Calculated properties

reaction 3 Rh(CH2CHCH2)3(g) + 2 Si2H6(g) → Rh3Si4(s) + 9 CH3CHCH2(g) + 3/2 H2(g) by ωB97M-V with measured sublimation enthalpies and rev-vdW-DF2's formation energy of the solid (remark: this method missed its lab check) → reaction enthalpy at 298 K -13.50 eV
one Ne atom on free-standing graphene with a six-atom hole (one ring), at the transition state for permeation by RPBE-D3(0) on r2SCAN+rVV10 geometries → size of the largest atomic moment that opposes the main one (in its PAW sphere) 0.53 μB, size of the largest atomic moment (in its PAW sphere) 0.53 μB
reaction Ru(EtCp)2(g) + 5/2 (CH3)3CNH2(g) → Ru(s) + 43/4 C2H4(g) + 5/2 HCN(g) by r2SCAN+rVV10//rev-vdW-DF2 (remark: this method missed its lab check, putting depositions too far uphill) → electronic reaction energy 13.91 eV, reaction free energy with each gas at 1 bar (200 °C) 5.09 eV, reaction free energy with each gas at 1 bar (300 °C) 3.47 eV, reaction free energy with each gas at 1 bar (400 °C) 1.86 eV
YAG (yttrium aluminum garnet) in Ia-3d, Mg_i defect by DD-RSH-CAM → distance from the Mg atom to its nearest neighbour, O (charge +2) 1.84 Å, distance from the Mg atom to its nearest neighbour, O (charge +1) 1.83 Å, distance from the Mg atom to its nearest neighbour, O (charge 0) 2.03 Å
polar orthorhombic (Pca21) HfO2 with La on 3.12% of the cation sites and Ta on 3.12% of the cation sites, stress-free, one quasi-random Hf30LaTaO64 cell, single domain, axis 1 the long one and 3 along the polarization as counted from fluorite by r²SCAN (remark: not checked against measurements) → elastic constant C44 94 GPa, elastic constant C55 88 GPa, elastic constant C66 130 GPa
gas-phase ligand exchange Cu(Me-amd) + BH3 → CuH + BH2N(C(CH3)(NCH3))(CH3), Me-amd: N,N'-dimethylacetamidinate by PBE0-D3(BJ)//ωB97X-D3(BJ) (remark: not checked against measurements) → transition-state enthalpy at 298 K (relative to the separated reactants, singlet path, step 2 of 2) -240.5 kJ/mol
InAs in P63mc, I1 stacking fault on (0001) by r²SCAN (remark: not checked against measurements) → fault energy -15.2 mJ/m², fault energy before relaxation -14.8 mJ/m²
cobalt monosilicide (CoSi) in P2_13, free-standing (100) slab, 1.1 nm thick,, slab of 20 atomic layers ending in Co/Si on each side, both truncated 1.32 Å above the next Co/Si plane, 300 K, current flow along the in-plane <100> axis of higher conductance by RPBE on rescaled r2SCAN geometries (remark: not checked against measurements; functionals differ widely on its moments) → ballistic conductance per width (Fermi level shifted by -0.2 eV) 4.21 G₀/nm, ballistic conductance per width (Fermi level shifted by -0.1 eV) 3.79 G₀/nm, ballistic conductance per width (Fermi level shifted by +0.1 eV) 2.94 G₀/nm, ballistic conductance per width (Fermi level shifted by +0.2 eV) 2.82 G₀/nm
PtPb3Bi in P42/mnm, r2SCAN structure by LAK (remark: without dispersion, so weakly bound layers or chains may lie too far apart) → ballistic conductance per area (across the (001) plane) 0.428 ×10¹⁵ S/m², ballistic conductance per area (across the (100) plane) 0.278 ×10¹⁵ S/m², ballistic conductance per area (across the (110) plane) 0.274 ×10¹⁵ S/m², ballistic conductance per area (across the (101) plane) 0.417 ×10¹⁵ S/m², ballistic conductance per area (across the (111) plane) 0.405 ×10¹⁵ S/m²
polar orthorhombic hafnium dioxide in Pca2_1, Pd_Hf defect, atoms exchanged with reservoirs of the pure elements by HSE (remark: a hybrid suits this metal reservoir poorly; not checked against measurements) → formation energy with Fermi level in mid gap 9.95 eV, most stable charge with Fermi level in mid gap -2 e, formation energy with Fermi level at valence band top (charge +2) 9.94 eV, formation energy with Fermi level at valence band top (charge +1) 10.46 eV, formation energy with Fermi level at valence band top (charge 0) 11.24 eV, formation energy with Fermi level at valence band top (charge -1) 13.20 eV
freestanding (100)-oriented monoclinic Hf0.5Zr0.5O2 (P21/c) thin film with a thickness of 6 cation layers, interleaved Hf and Zr planes, top and bottom surfaces each with 1 H2O adsorbed per 27 Å² cell by HSE06 on r2SCAN+rVV10 geometries (remark: not checked against measurements; sensitive to the arrangement of H) → magnitude of the difference between its faces' vacuum levels 0.01 eV, change in ionisation energy from the bare film (from the bulk band edge, mean of both faces) -0.89 eV
gas-phase dissociation Ga(MeCp)Me⁻ (rearranged) → Ga(MeCp) + CH3⁻ by ωB97M-V//ωB97X-D3(BJ) (remark: not checked against measurements) → dissociation energy at 0 K 1.86 eV
AlMe3 adsorbed on Si(100)-(2×1), with one NH2 and one H on each dimer, and every NH2 on the same side of the row, coverage 0.85 per nm², intact by r2SCAN+rVV10 (remark: not checked against measurements; counts from the monomer, though the vapour can be largely dimers) → adsorption energy (negative if bound) -1.36 eV
bare (111)-oriented rhodium surface, C atom (in C2H6N; bonded to 3 H and N; one of 2 alike) of the adsorbed product of the step Hf(NMe2)4 → Hf(NMe2)3* + NMe2*, adsorbate coverage of 1.01 per nm² by RPBE ΔSCF on r2SCAN+rVV10 geometries (remark: not checked against measurements; the product may have lower forms) → core-level C 1s binding-energy shift (relative to C bonded to 3 H and N in gaseous Hf(NMe2)4, after adding the adsorbate-free surface's work function) -0.81 eV
a-In-Zn-O (cation ratio In:Zn = 5:1), O vacancy (charge +1; the missing O was bonded to 3 In; nearest metals In at 1.9 Å, In at 2.0 Å, In at 2.1 Å, In at 3.5 Å and In at 3.8 Å) by HSE06 on r2SCAN geometries (remark: not checked against measurements; a learned potential made the glass; it may ionize in a larger cell; this form is never the stable one in HSE06) → standard deviation of the whole ESR pattern from In, Ga and H hyperfine splittings 193.1 mT, standard deviation of the whole ESR pattern from In, Ga and H hyperfine splittings (without the nucleus that adds most) 125.2 mT, participation ratio of the spin (as a share of a cell of about 170 atoms) 0.095
substrate-free (010) film of beta-Ga2O3 (C2/m) made up of 10 cationic layers, orientation given for a 12.2 × 3.0 × 5.8 Å bulk cell, each surface carrying 2 adsorbed NH3 per 69 Å² by PBEsol on r2SCAN+rVV10 geometries (remark: not checked against measurements) → surface energy (mean of both faces, relative to the crystal and free NH3 at 0 K) 0.58 J/m2, energy relative to the bulk β (C2/m) phase and free NH3 at 0 K 125.0 meV per cation, energy change from the bare film (per NH3 taken up, negative if favorable) -1.688 eV
a-C:H network whose H atomic fraction is 36% (represented by C96H54), one triplet O2 molecule, at the bottleneck of one cell, 26-membered C ring, centered 1.43 Å from the nearest atom of the unperturbed glass, shortest contact O–H 1.70 Å by r2SCAN on r2SCAN+rVV10 geometries (remark: not checked against measurements; the glass is a bond-switching model; the search can miss sites where the gas takes an electron or reacts; another electronic state may be lower) → barrier to diffusion (highest point of the easiest path through the glass, relative to the lowest site) 2.00 eV
gas-phase dissociative ionization e⁻ + Ge(CH2tBu)Cl3 → GeCl3 + CH2tBu⁺ (rearranged) + 2 e⁻ by ωB97M-V//ωB97X-D3(BJ) (remark: not checked against measurements) → thermochemical threshold energy at 0 K 9.65 eV
wolfram (W) in Im-3m, compression ∥ [111], all other σ_ij = 0 by GGA-PBEsol → true compressive stress (at 0.8% compressive strain) 3.19 GPa, true compressive stress (at 2% compressive strain) 8.46 GPa, true compressive stress (at 4% compressive strain) 19.0 GPa, true compressive stress (at 6% compressive strain) 31.8 GPa, true compressive stress (at 8% compressive strain) 47.0 GPa, true compressive stress (at 10% compressive strain) 65.0 GPa
rutile stannic oxide in P4_2/mnm, Al_Sn defect, charge 0, spin 1/2, about C2v symmetry, nucleus: Sn with 6 O at 2.06 to 2.09 Å, 4.86 Å from the atom with the most spin, mean of 4 alike by DD-PBE0 on HSE06 geometries (remark: the isotropic part lacks core polarization) → isotropic ¹¹⁹Sn hyperfine coupling a 11.0 MHz, axial ¹¹⁹Sn hyperfine coupling b (A∥ = a + 2b) -0.60 MHz
Al2Sc in Fd-3m, v_Sc defect by r²SCAN → relaxation volume (96-site supercell) -1.3 Å³
amorphous In-Ga-Zn oxide (In:Ga:Zn = 1:4:1), Ga atom (bonded to 4 O; 3.89 Å from the defect) at interstitial H (charge +1; as a hydroxyl; nearest metals Ga at 2.4 Å, Ga at 2.5 Å, Ga at 2.6 Å, Ga at 2.6 Å and In at 2.7 Å) by r²SCAN (remark: not checked against measurements; a learned potential made the glass; without the cell's charged background, about 0.2 eV higher per unit of positive charge; with the core hole its sign may differ) → initial-state Ga 1s binding-energy shift (relative to its element's mean in the defect-free film) 0.28 eV, initial-state Ga 1s binding-energy shift (relative to the same atom without the defect) 0.03 eV
α-gallium(III) nitride, Na_Ga defect, spin magnetic moments of 3 and 2 μB in charge states +1 and 0, respectively by DD-r2SCAN (remark: the spin is unsure; the carrier changes its orbital on the way; such barriers missed their lab check, and real ones can be far lower) → classical capture barrier from the configuration-coordinate curves (hole capture at charge 0) 0.05 eV, Marcus capture barrier (hole capture at charge 0) 0.02 eV
diamond-cubic Ge in Fd-3m, As on Ge's site next to P on Ge's site, in its lowest form at each charge by r²SCAN → lowest principal value of the elastic dipole (positive if it expands the crystal) (charge 0) -2.5 eV, middle principal value of the elastic dipole (positive if it expands the crystal) (charge 0) -2.5 eV, highest principal value of the elastic dipole (positive if it expands the crystal) (charge 0) 7.1 eV
amorphous multicomponent oxide with In, Ga and Zn cations in a mole ratio of 3:2:1, Ga atom (bonded to 4 O; to 5 O without the defect; 2.17 Å from the defect) at an O vacancy (charge 0; the missing O was bonded to 2 In and 2 Ga; nearest metals In at 1.9 Å, Ga at 2.2 Å, In at 2.3 Å, Ga at 2.4 Å and In at 2.9 Å) by HSE06 on r2SCAN geometries (remark: such values missed their lab check; a learned potential made the glass) → quadrupole coupling C_Q of ⁷¹Ga -15.7 MHz
a-SiO2 with 4.1 surface OH sites per nm², band of the O-H stretch of hydrogen-bonded OH bonded to Si (the lower in wavenumber of 2 such; one mode per cell) at the reacting site before the step O-H* + SiMe2(NMe2)2 → O-SiMe(NMe2)2* + CH4, lateral cell size 1.5 nm² by rev-vdW-DF2 (remark: one small patch, and a learned potential made the glass) → mean length of the stretching bonds 0.992 Å
amorphous InGaZnO4 with a low mass density of 5.24 g cm⁻³, Zn atom (bonded to 4 O at 1.92 to 2.20 Å), pristine structure from quench run 8 by LAK on r2SCAN geometries (remark: such values missed their lab check; a learned potential made the glass) → quadrupole coupling C_Q of ⁶⁷Zn 38.5 MHz
the aqueous cleavage of the In-O bond of In(OH)2(H2O)-OIn(OH)2(H2O) (a cluster model of In2O3) by HCl, 3 further explicit waters, etchant at 1 mol/L, its parts already together, a path on which the metal first binds the new group by PBE0-D3(BJ)/SMD//B3LYP-D4 (remark: this method missed its lab check; includes the metal's uptake of water; the metal may hold too few waters; forms with a further bridge, which can be much lower, were left out) → Gibbs energy of the reactant complex relative to the separated reactants (25 °C) -71.7 kJ/mol, Gibbs energy of the first transition state relative to the separated reactants (In-Cl forms, 25 °C) -61.3 kJ/mol, Gibbs energy of the intermediate relative to the separated reactants (with the bond whole and a new group other than water on the metal, 25 °C) -95.9 kJ/mol, Gibbs energy of the second transition state relative to the separated reactants (In-O breaks and H transfer, 25 °C) -67.2 kJ/mol, Gibbs energy of the product complex relative to the separated reactants (25 °C) -80.6 kJ/mol
gas-phase dissociative electron attachment e⁻ + MoMe(CO) → Mo(CO)⁻ + CH3 by ωB97M-V//ωB97X-D3(BJ) (remark: not checked against measurements; a ground state's spin is unsure; spin-contaminated) → thermochemical threshold energy at 0 K 1.84 eV
Ir3ScSi7 in R-3c, r2SCAN-relaxed structure by HSE06 + Boltzmann transport with a constant mean free path (remark: the same calculation in r2SCAN missed its lab check; its Fermi surface is small, so slight doping could change this greatly; the mean Hall coefficient's sign depends on the scattering that is assumed) → apparent carrier density from the size of the mean Hall coefficient at 295 K 0.0354 ×10²² cm⁻³, Hall mobility at 295 K per nm of mean free path 1.19 cm²/(V s)
crystalline germanium (Fd-3m) with 6.8×10²⁰ cm⁻³ of tellurium impurities occupying 1.56% of the lattice sites, neutral dopants arranged periodically, fixed undoped r2SCAN cell, without spin-orbit interaction, E_c evaluated at L by LAK on r2SCAN geometries (remark: the same calculation in HSE06 missed its lab check) → calculated change in the band gap on doping (between the host-like band edges) -0.028 eV
the gas-phase dissociation Cr(acac) → Cr + acac, acac: acetylacetonato by PBE0-D3(BJ)//ωB97X-D3(BJ) (remark: not checked against measurements) → bond dissociation energy at 0 K 3.31 eV